Computed values

Q: What does DFT (r2SCAN) give for V₂NiH₆ [Immm, #71]?
A: The shear modulus is 60 GPa and the Young's modulus is 157 GPa.